compound & space group & system & method & remark & result \\
\hline
isolated neutral Rb–Te diatomic system & - & lowest state found, referenced to the free atoms & scalar-relativistic MP2 & not checked against measurements & two-body interaction energy at 1.5 Å separation 38.72 eV; two-body interaction energy at 1.6 Å separation 27.04 eV; two-body interaction energy at 1.8 Å separation 13.37 eV; two-body interaction energy at 2 Å separation 6.227 eV; two-body interaction energy at 2.2 Å separation 2.269 eV; two-body interaction energy at 2.4 Å separation 0.090 eV \\
non-crystalline InGaZnO4 formed by cooling at 3 kelvin per picosecond & - & Ga atom (bonded to 4 O; 3.78 Å from the defect) at interstitial H (charge -1; as H on metal; nearest metals Zn at 1.6 Å, In at 1.8 Å, In at 3.4 Å, In at 3.4 Å and Zn at 3.4 Å) & r2SCAN & such values missed their lab check; a learned potential made the glass; usually not the lowest form at this charge; includes a lasting rearrangement of the glass & ⁷¹Ga quadrupole coupling C_Q (eQV_zz/h) 8.4 MHz; electric-field-gradient (EFG) asymmetry η 0.50 \\
thermal atomic layer deposition of Rh on Rh(211) using [RhCl(PF3)2]2, O3 and H2, pulsed in that order & - & doses: 10 Pa for 2 s then 100 Pa for 10 s then 100 Pa for 10 s, with 5 s purges & a mean-field microkinetic model on RPBE//rev-vdW-DF2 (worse than guessing on published processes) & this model missed its lab check; every site acts as a step edge in the model; self-limited growth; the outcome rests on a by-product's vapour pressure, which is very unsure & net Rh atom uptake per ALD cycle at 100 °C 6.2 atoms/nm² \\
gas-phase dissociative ionization e⁻ + Hf(MeCp)2Me(OMe) → Hf(MeCp)Me(OMe) + MeCp⁺ + 2 e⁻ & - & - & B2GP-PLYP-D3(BJ)//ωB97X-D3(BJ) & not checked against measurements; a ground state's spin is unsure & 0 K thermochemical threshold energy 12.15 eV \\
indium gallium oxide (amorphous, 1 In per 1 Ga) & - & In atom (neighbours O at 2.10, 2.12, 2.18, 2.19, 2.24 and 2.28 Å; nearest metal Ga at 3.21 Å), quenched, defect-free, sample ID 1 & r2SCAN & not checked against measurements; a learned potential made the glass & initial-state contribution to the In 1s binding energy shift from the average over In atoms in the defect-free film -0.28 eV \\
clean Ru(0001) & - & HfCl4 adsorbed on a full inhibitor layer of isopropanol (bound by iPrOH → C3H7O* + ½ H2; 3.8 per nm²), 1.57 nm² supercell, gas pressure 10 Pa & transition-state theory on rev-vdW-DF2//r2SCAN+rVV10 & not checked against measurements; it binds more strongly between the inhibitors; rates may be too high at low temperature; with estimated vibrations & log10(θ) at adsorption-desorption equilibrium for the intact molecule, 250 °C, reactions ignored -10.2 \\
dissociative electron ionisation of an isolated TiF(OH) molecule giving neutral Ti(OH), F⁺ and 2 outgoing electrons & - & - & PBE0-D3(BJ)//ωB97X-D3(BJ) & not checked against measurements; a ground state's spin is unsure & 0 K thermochemical threshold energy 23.86 eV \\
Ta in place of one Si atom 0.5 Å below the Si-terminated tetragonal MoSi2(112) surface & - & - & rev-vdW-DF2 & this method missed its lab check on pure metals & formation energy of substitutional Ta on the Si site (referenced to the elemental solids) 1.30 eV; ΔE_seg (this site minus the equivalent site at 4.4 Å depth) -0.27 eV \\
amorphous In-Ga-Zn oxide (In:Ga:Zn = 5:1:6) & - & O atom (bonded to 3 In and 1 Zn; 2.67 Å from the defect) at an O vacancy holding one H (charge +1; as H on metal; the missing O was bonded to 1 In and 3 Zn; nearest metals Zn at 1.8 Å, In at 2.1 Å, Zn at 2.4 Å, Zn at 2.4 Å and In at 3.6 Å) & LAK on r2SCAN geometries & such values missed their lab check; a learned potential made the glass; the sign means little, as η is near 1 & ¹⁷O quadrupole coupling constant (C_Q) -1.22 MHz \\
centrosymmetric orthorhombic (Pbcn) Hf0.5Zr0.5O2 with Ce dopants on 6.25% of the metal sites & - & on a (001) polar-phase template at -2% epitaxial strain, in its own energetically favored orientation, one Hf15Zr15Ce2O64 quasirandom configuration & r2SCAN+rVV10 & not checked against measurements & minimum pseudocubic lattice parameter 4.965 Å; intermediate edge length of the pseudocubic cell 5.165 Å; long-axis lattice parameter of the pseudocubic cell 5.707 Å \\
an isolated pair of neutral Be and Ca atoms & - & lowest electronic state found, classical scattering by the repulsive part of the potential, by centre-of-mass energy & scalar-relativistic MP2 & not checked against measurements; less sure, as one determinant describes the pair poorly & σ_m at 100 eV 1.96 Å²; σ_m at 300 eV 0.928 Å²; σ_m at 1000 eV 0.355 Å²; σ_m at 3000 eV 0.128 Å² \\
β-N4Si3 & - & Ti-for-Si substitution (TiSi), charge -1, spin 1/2, about Cs symmetry, nucleus: Si with 4 N at 1.67 to 1.76 Å, 2.97 Å from the atom with the most spin & DD-PBE0 on HSE06 geometries & the isotropic part lacks core polarization & A_iso(²⁹Si) -27.3 MHz; ²⁹Si anisotropic hyperfine parameter b (with A∥ = a + 2b) -0.99 MHz \\
amorphous SiO2 with 4.1 OH/nm² & - & bis(cyclopentadienyl)cobalt adsorbed on a full inhibitor layer of acetic acid (bound by AcOH + OH* → C2H3O2* + H2O; 3.4 per nm²), less one molecule per cell,, 1.45 nm² supercell & transition-state theory on rev-vdW-DF2//r2SCAN+rVV10 & not checked against measurements; one patch of a glass that a learned potential made; the slab has a lower form; with estimated vibrations & Arrhenius E_a for molecular desorption at 250 °C 0.46 eV; log10[k_des,mol (s⁻¹)] at 150 °C 10.7; log10[k_des,mol (s⁻¹)] at 250 °C 11.8; log10[k_des,mol (s⁻¹)] at 350 °C 12.5 \\
gas-phase reaction tmeda → CH3N(CH3)CH2CH2 + N(CH3)2 & - & tmeda: tetramethylethylenediamine & ωB97M(2)//PBE0-D3(BJ) & not checked against measurements & heat of reaction, ΔH, at 298 K 331.0 kJ mol⁻¹ \\
clean W(110) & - & reaction MoO2Cl2 → MoOCl2* + O* at a full inhibitor layer of butanethiol (bound by BuSH → C4H9* + S* + ½ H2; 2.7 per nm²), 1.48 nm² supercell, gas pressure 10 Pa & transition-state theory on rev-vdW-DF2//r2SCAN+rVV10 & not checked against measurements; from a constrained structure, not a true saddle; the inhibitors move aside, over an unknown barrier; with estimated vibrations & decadic logarithm of the reverse reaction rate constant, k in s⁻¹, at 400 °C 13.1; log10 of the reaction probability at 400 °C 0.0 \\
lone Ir atom on a substrate-free pristine GaSe single layer & - & - & RPBE on r2SCAN+rVV10 geometries & not checked against measurements; may not be converged; assumes that the spin changes freely & barrier to cross the sheet from its most stable binding site 3.58 eV \\
the gas-phase dissociative electron attachment e⁻ + AsF3 → AsF2 + F⁻ & - & - & B2GP-PLYP-D3(BJ)//ωB97X-D3(BJ) & not checked against measurements & 0 K thermochemical threshold energy 1.57 eV \\
amorphous HfO2 with 6.7 OH groups/nm² & - & O atom (bonded to C and Si, and to Hf of the surface) of intact adsorbed SiMe3(OMe), at a coverage of 0.84/nm² & r2SCAN ΔSCF on r2SCAN+rVV10 geometries & not checked against measurements; one small patch, and a learned potential made the glass & core-level O 1s binding-energy shift (relative to O bonded to C and Si in gaseous SiMe3(OMe)) -0.23 eV; initial-state part of the O 1s shift (relative to O bonded to C and Si in gaseous SiMe3(OMe)) 1.21 eV; final-state (screening) part of the O 1s shift (relative to O bonded to C and Si in gaseous SiMe3(OMe)) -1.44 eV \\
amorphous Si2N2O slab bearing NH2 (1.7 nm⁻²), OH (3.4 nm⁻²) and NH (3.4 nm⁻²) & - & reaction O-H* + Ru(EtCp)2 → O-Ru(EtCp)* + EtCpH (Ru(EtCp)2 = bis(ethylcyclopentadienyl)ruthenium), 1.18 nm² supercell & optB88-vdW//r2SCAN+rVV10 & r2SCAN+rVV10 missed its lab check on barriers; its edge-sharing tetrahedra may be unusually reactive; one patch of a glass that a learned potential made; the slab has a lower form & activation barrier relative to the adsorbed state 1.98 eV; transition-state energy relative to the separated reactants 0.84 eV \\
zinc- and silicon-codoped wurtzite GaN, with 12.5% and 12.5% of cation sites occupied, respectively & - & zero pressure, single Ga36Zn6Si6N48 SQS realization, uniform (no nucleation or domain walls) switching through the layered hexagonal structure & r2SCAN & the same calculation in r2SCAN+rVV10 missed its lab check; real films switch at far lower fields & homogeneous-switching coercive field from the path's steepest slope, forward 42.3 MV/cm; intrinsic coercive field from the maximum slope of the switching path, backward 42.0 MV/cm \\
gas-phase reaction AlH2(OSiMe3) → AlH2 + OSiMe3 & - & - & r2SCAN-D4//PBE0-D3(BJ) & not checked against measurements & bond dissociation enthalpy (BDE) at 298 K 535.1 kJ mol⁻¹ \\
bilayer of MoSSe (S-Mo-Se from the bottom) on MoSe2 with its upper layer shifted 5/12 of the cell's long diagonal from AbA AcA stacking & - & sites lettered from the bottom, anions in capitals, strained to a common lattice, AbA BaB is at 1/3 & r2SCAN+rVV10 & not checked against measurements & energy measured from that of the AbA BaB registry 9.61 meV per unit cell; interlayer spacing d (between the facing atomic planes) 3.229 Å; change in electrostatic potential from the bottom vacuum to the top vacuum 647.6 mV \\
otherwise clean Si(001)-2×1, with one Ge atom just under the site & - & reaction SiH3* → SiH2* + H* (decomposition of an adsorbed fragment; the group's H moves to a surface Si atom that is three or more bonds from its site, and its Si atom bonds to a surface Si atom that is bonded to its site) at the two atoms of one dimer (Si-SiH3 and Si-H), 2.36 nm² cell & RPBE//r2SCAN+rVV10 & not checked against measurements; a bare dimer is flat rather than buckled in some state & ΔE_r to the product at the lowest-energy site found -0.76 eV \\
the aqueous cleavage of the Si-N bond of Si(NH2)3-N(CH3)SiH3 (a cluster model of SiCN) by HF with H3O⁺ & - & 3 further explicit waters, etchant at 1 mol/L, its parts already together, an alternative to the lowest path found, associative path & ωB97M-V/SMD//B3LYP-D4 & this method missed its lab check; ωB97M-V's Si-N barriers are far below those from measured etch rates & Gibbs energy of activation at 25 °C taken as the largest increase from the reactants or any preceding minimum 41.9 kJ mol⁻¹ \\
RuSi & Pm-3m & free-standing (100) nanofilm (thickness 1.9 nm), conduction along [011] at 300 K, 13 layers of atoms, each face ending in silicon & RPBE on rescaled r2SCAN geometries & not checked against measurements & ballistic conductance per unit width G/W 15.5 G₀/nm; ballistic conductance per unit cross-sectional area 0.626 ×10¹⁵ S/m²; ballistic G/A as a fraction of the bulk value 1.42; conductivity relative to bulk at the same constant relaxation time 0.802 \\
α-GaN & - & O–vacancy complex (ON–VGa), charge 0, spin 1, about Cs symmetry, nucleus: Ga with 4 N at 1.87 to 1.99 Å, 3.3 Å from the atom with the most spin, mean of 2 alike & HSE06 & the ground state is unsure; the isotropic part lacks core polarization & ⁶⁹Ga principal hyperfine coupling constant (smallest in magnitude) -8.71 MHz; ⁶⁹Ga principal hyperfine coupling constant (second largest in magnitude) -9.14 MHz; ⁶⁹Ga A-tensor eigenvalue of largest magnitude -9.60 MHz \\
AlGeLa & I41md & relaxed using the r2SCAN functional & LAK + Boltzmann transport with a constant mean free path & not checked against measurements & three-axis average of the transverse orbital MR at a field-mean free path product of 100 T nm 12 %; three-axis average of the transverse orbital MR at a field-mean free path product of 1000 T nm 320 %; longitudinal orbital MR (three-axis average, field × mean free path = 100 T nm) 2.7 %; longitudinal orbital MR (three-axis average, field × mean free path = 1000 T nm) 24 % \\
gas-phase reaction AlH2(OSiMe3) → AlH + SiMe3(OH) & - & - & ωB97M-V//PBE0-D3(BJ) & not checked against measurements & single-step enthalpy barrier at 298 K 310.8 kJ mol⁻¹; one-step free-energy barrier, ΔG‡, at T = 298 K and p = 1 bar 313 kJ mol⁻¹; one-step free-energy barrier, ΔG‡, at T = 500 K and p = 1 bar 314 kJ mol⁻¹; one-step free-energy barrier, ΔG‡, at T = 700 K and p = 1 bar 316 kJ mol⁻¹ \\
alpha-Al2O3 & - & Pt-for-Al substitution (PtAl) & DD-RSH-CAM & - & zero-phonon energy for hole capture at a centre of charge 0 5.06 eV; relaxation energy for hole capture in charge state 0 1.70 eV; mean phonon energy E_ph for capture of a hole by the 0 charge state 77 meV; lower limit of the Huang-Rhys parameter for hole capture at q = 0 22.0; classical barrier for nonradiative hole capture in charge state 0 1.66 eV; peak emission energy E_em for hole capture at charge 0 (if radiative) 3.36 eV \\
amorphous In-Zn oxide (In:Zn = 1:2) & - & O atom (bonded to 4 In; 3.50 Å from the defect) at interstitial H (charge -1; as a hydroxyl; nearest metals Zn at 2.4 Å, In at 2.4 Å, In at 2.8 Å, Zn at 3.0 Å and In at 3.0 Å) & LAK on r2SCAN geometries & such values missed their lab check; a learned potential made the glass; it may ionize in a larger cell; metals trap two of the electrons, and in HSE06 such forms are almost never as stable as charge +1 & ¹⁷O quadrupole coupling constant (C_Q) -2.15 MHz \\
isolated neutral Ru–La diatomic system & - & lowest of the calculated electronic states & scalar-relativistic r2SCAN & - & energy of the second-lowest electron configuration found relative to the lowest at r = 0.5 Å 0.62 eV; energy of the second-lowest electron configuration found relative to the lowest at r = 0.6 Å 0.25 eV; energy of the second-lowest electron configuration found relative to the lowest at r = 0.7 Å 0.08 eV; energy of the second-lowest electron configuration found relative to the lowest at r = 0.8 Å 0.01 eV; energy of the second-lowest electron configuration found relative to the lowest at r = 0.9 Å 0.92 eV; energy of the second-lowest electron configuration found relative to the lowest at r = 2 Å 0.93 eV \\
NTi & Fm-3m & free-standing (110) nanofilm (thickness 2.99 nm), 20 monolayers & RPBE on rescaled r2SCAN geometries & not checked against measurements & E − E_bulk per atom at 0 K 0.095 eV/atom; excess energy normalized by the nominal surface area at 0 K 2.36 J/m2 \\